{"compound": "La3Te2S", "space_group": "No. 164", "system": "4 GPa", "method": "r²SCAN+SOC", "DOS within ~0.2 eV of E_F [states/eV per atom]": 0.626}
{"compound": "Cu2Ca2PAs", "space_group": "No. 187", "system": "uniaxial [1-100] strain of -1.6%", "method": "r²SCAN", "DOS within ~0.2 eV of E_F [states/eV per atom]": 0.127, "energy relative to the unstrained structure [meV/atom]": 2.625, "longitudinal stress in uniaxial tension (+) or compression (−) [GPa]": -2.719}